Within r²SCAN+U, LiNiFeO3 (space group C2) is found to have a largest atomic moment of 3.96 μB, a magnetisation of 0.00 T and a lead of parallel spins over the best other order of -102 meV per magnetic atom. Within r²SCAN+U, K2UTcO6 (space group Fm-3m) is found to have a volume of 13.8 Å³ per atom. Within r2SCAN, TiNi2Zn (space group Fm-3m) is found to have a density of 7.80 g/cm³, an energy above competing phases of -17 meV/atom, a cohesive energy of 4.28 eV/atom and a states at Fermi level of 0.66 per eV per atom. K2LiScP2 (space group Pccm) was studied in HSEsol, where its energy of formation equals -0.89 eV per atom. Within r2SCAN, KRu2Ge2 (space group I4/mmm) is found to have a bulk modulus of 29 GPa. YAu9 (space group P4/m) was studied in r2SCAN, where its shear modulus equals 18 GPa and its Young's modulus equals 51 GPa. Ba2AuN (space group P63/mmc) was studied in r²SCAN+rVV10, where its shear modulus equals 18 GPa and its Young's modulus equals 48 GPa. Within r2SCAN, copper hydroxide fluoride (space group Pc) is found to have a net moment of 0.00 μB per atom.